First-principles data

At the HSE12s level, a neutral zirconium-on-cobalt antisite defect (Zr_Co) (site 4 of 4) in Zr3NbCo8 (space group Cm, #8) (36-atom cell) shows a mean density of states in a window of roughly ±0.4 eV centred on EF of 0.678 states/eV per atom.

At the DFT-PBEsol level, oxygen incorporated on the phosphorus sublattice (O_P) in ZnSnPSb (space group I2_12_12_1, #24) (1 in 8) shows a ΔE_sub of -0.77 eV.